Calculated properties

Compound & Space group & System & Functional & Remark & Result \\
\hline
Ag2GaBSe4 & Ama2 & - & r²SCAN & doubtful: it includes the strain energy of another functional's geometry & E$_{f}$ -0.25 eV/atom \\
ordered YAs$_{0.125}$P$_{0.375}$Sb$_{0.5}$ & I4/mmm, No. 139 & - & r²SCAN & - & E$_{f}$ -1.55 eV/atom \\
PtSiCSn & Pmm2, No. 25 & - & LDA & doubtful: it includes the strain energy of another functional's geometry & E$_{f}$ 0.19 eV/atom \\
GeSe3 & P21/m & +1.6% biaxial strain in the (001) plane & PBEsol & - & density of electronic states g(E) within roughly 0.2 eV on either side of the Fermi level 0.064 states/eV per atom \\